Calculated properties

r2SCAN run on YAlSi2O4N2 (space group No. 15) finished: volume = 10.4 Å³ per atom
r2SCAN run on Ba3SnTe4 (space group No. 25) finished: magnetic moment = 0.00 μB per atom
r2SCAN run on BeAlF5 (space group No. 15) finished: magnetic moment = 0.00 μB per atom
HSE06 run on Cs2SeO4 (space group No. 62) finished: calculated band gap = 6.04 eV